Simulation summary

Crystal & Space group & Case & Method & Remark & Result & measured \\
\hline
InRh$_{2}$Y$_{3}$ & P4/mmm & - & DFT-HSE06 & doubtful: it includes the strain energy of another functional's geometry & E$_{form}$ -0.91 eV per atom & - \\
Hg$_{3}$Cd$_{4}$S$_{6}$Se & R3m & neutral Se on the S site (Se$_{S}$) (site 1 of 6), 42-atom cell, μ$_{i}$ = μ$_{i}$(pure element) & PET-OMat-S+D3(BJ) (machine-learned potential) & - & energy of formation 0.28 eV & - \\
LaZrCu & Cmcm & (001) surface, 12.3 Å film & HISS & - & calculated E$_{g}$ 0.00 eV & - \\
calcium nitride (Ca$_{3}$N$_{2}$) & C2/m & - & GW (G₀W₀@r2SCAN) & - & calculated E$_{g}$ 2.15 eV & Ca3N2 (α, anti-bixbyite, Ia-3): band gap 1.55 eV \\
ScCu8Sn3 & P3m1 & neutral Cu-on-Sn antisite (next to 12 Cu, 1 Sc and 3 Sn), 36-atom cell, from the pure elements & DFT-HSE06 & doubtful: it includes the strain energy of another functional's geometry & energy of formation -0.50 eV & - \\
InScY$_{2}$N$_{4}$ & Cmmm & neutral vacancy on the In sublattice (V$_{In}$), supercell size: 32 atoms & DFT-PBEsol & doubtful: the moment doesn't fit the electron count, so bands are partly filled on this k-mesh & calculated widest DOS gap near the Fermi level E$_{F}$ 0.827 eV; calculated E$_{LUMO}$ − E$_{HOMO}$ 0.000 eV & - \\
(001) PdSrSi surface & P2$_{1}$3 & d$_{slab}$ = 9.7 Å & DFT-PBEsol & - & workfunction 3.35 eV & - \\
SnZr$_{2}$ & - & slab cut parallel to the (100) plane, around 8 Å in thickness & SCAN+rVV10 & - & N(E) within ~0.2 eV of E$_{F}$ 1.213 states/eV per atom & - \\